Calculated properties

When a neutral vacancy on the Hf sublattice (V_Hf) (next to 3 C and 3 N) in Hf6C3N2O (space group P-1) (36-atom cell, from the pure elements) is calculated with r²SCAN, the defect formation enthalpy ΔH_f is 4.3 eV. When a neutral Ca-on-Sn antisite (site 3 of 3) in Ca2IrSn8 (space group P4/mmm) (33-atom cell, from the pure elements) is calculated with r²SCAN, the defect formation enthalpy ΔH_f is -1.1 eV. We ran PBEsol on a neutral H interstitial (H_i) in Cs2BaSn2Te4 (space group C2/m) (27-atom cell, from the pure elements) and found that its defect formation enthalpy ΔH_f is 1.0 eV. When a neutral vacancy on the Au sublattice (V_Au) in PdNiAuIn (space group Pmmm) (32-atom cell, from the pure elements) is calculated with PBEsol, the defect formation enthalpy ΔH_f is 1.6 eV. We ran LDA on a neutral H interstitial (H_i) in Sc2MnPt9 (space group P4/mmm) (24-atom cell, from the pure elements) (remark: doubtful: it includes the strain energy of another functional's geometry) and found that its defect formation enthalpy ΔH_f is -0.1 eV. We ran PET-OMat-S (machine-learned potential) on a neutral vacancy on the N sublattice (V_N) (site 2 of 2) in Sc10Ge4N3 (space group I4/mmm) (34-atom cell, from the pure elements) and found that its defect formation enthalpy ΔH_f is 4.3 eV. When a neutral Sn-on-Rh antisite defect (Sn_Rh) (site 2 of 3) in Sr2Rh4Sn3Bi (space group P-4m2) (30-atom cell, from the pure elements) is calculated with PET-OMAD-S (machine-learned potential), the defect formation enthalpy ΔH_f is 1.3 eV. We ran HSE06+D3(BJ) on a neutral Sc-on-Sb antisite defect (Sc_Sb) (site 3 of 3) in ScSb3Se6 (space group P1) (30-atom cell, from the pure elements) (remark: doubtful: it includes the strain energy of another functional's geometry) and found that its defect formation enthalpy ΔH_f is -4.3 eV. When a neutral vacancy on the Mg sublattice (v_Mg) in Mg2VO3 (space group Immm) (48-atom cell, from the pure elements) is calculated with r²SCAN+rVV10, the defect formation enthalpy ΔH_f is 2.4 eV. We ran SevenNet-l3i5 (machine-learned potential) on neutral interstitial Sn (Sn_i) in Pb3SnS4 (space group R-3m) (32-atom cell, from the pure elements) and found that its defect formation enthalpy ΔH_f is 2.3 eV. We ran HSE06 on a neutral Yb vacancy in YbRu2P2 (space group I4/mmm) (25-atom cell, from the pure elements) (remark: doubtful: it includes the strain energy of another functional's geometry) and found that its defect formation enthalpy ΔH_f is 3.3 eV. We ran r²SCAN on a neutral vacancy on the Al sublattice (V_Al) (next to 8 Al, 1 Ca and 5 Ni) in CaNi5Al7 (space group Imm2) (26-atom cell, from the pure elements) and found that its defect formation enthalpy ΔH_f is 2.3 eV. When neutral interstitial Ba (Ba_i) in BaPdP (space group P-6m2) (24-atom cell, from the pure elements) is calculated with r²SCAN, the defect formation enthalpy ΔH_f is 2.5 eV. When a neutral Sb vacancy (site 6 of 7) in InAl6Sb7 (space group R3m) (42-atom cell, from the pure elements) is calculated with LDA (remark: doubtful: it includes the strain energy of another functional's geometry), the defect formation enthalpy ΔH_f is 3.5 eV. When neutral interstitial O (O_i) in Sr2OsO6 (space group P-3) (27-atom cell, from the pure elements) is calculated with WC (remark: doubtful: it includes the strain energy of another functional's geometry), the defect formation enthalpy ΔH_f is 1.0 eV. We ran MS-B86bl on a neutral vacancy on the Sn sublattice (V_Sn) (site 4 of 4) in Sn4GeSi7 (space group Cm) (36-atom cell, from the pure elements) (remark: doubtful: it includes the strain energy of another functional's geometry) and found that its defect formation enthalpy ΔH_f is 0.5 eV. We ran r²SCAN on neutral interstitial Rh (Rh_i) in Y6RhTe2 (space group P31m) (27-atom cell, from the pure elements) and found that its defect formation enthalpy ΔH_f is 0.0 eV. When a neutral vacancy on the Pd sublattice (V_Pd) in BaPdSn (space group P213) (24-atom cell, from the pure elements) is calculated with HSE06 (remark: doubtful: it includes the strain energy of another functional's geometry), the defect formation enthalpy ΔH_f is 1.7 eV. We ran PBEsol on a neutral Te interstitial in BaCuCrTe3 (space group P21/m) (24-atom cell, from the pure elements) and found that its defect formation enthalpy ΔH_f is 0.8 eV. When a neutral vacancy on the Ti sublattice (V_Ti) in Ti2Rh9Zn (space group P4/mmm) (48-atom cell, from the pure elements) is calculated with r²SCAN, the defect formation enthalpy ΔH_f is 4.8 eV. We ran LDA on a neutral B interstitial (B_i) in ScZnIn2 (space group P4/mmm) (32-atom cell, from the pure elements) (remark: doubtful: it includes the strain energy of another functional's geometry) and found that its defect formation enthalpy ΔH_f is 1.2 eV. We ran HSE06 on a neutral vacancy on the In sublattice (V_In) (site 1 of 5) in In5AlN5As (space group P1) (24-atom cell, from the pure elements) (remark: doubtful: it includes the strain energy of another functional's geometry) and found that its defect formation enthalpy ΔH_f is 2.1 eV. We ran AM05 on a neutral Mg-on-Al antisite defect (Mg_Al) in Mg3Pd4Al2 (space group P-3m1) (36-atom cell, from the pure elements) (remark: doubtful: it includes the strain energy of another functional's geometry) and found that its defect formation enthalpy ΔH_f is 0.4 eV. When a neutral vacancy on the Sb sublattice (v_Sb) in Hf6VSb2 (space group P31m) (27-atom cell, from the pure elements) is calculated with SCAN+rVV10 (remark: doubtful: it includes the strain energy of another functional's geometry), the defect formation enthalpy ΔH_f is 4.1 eV.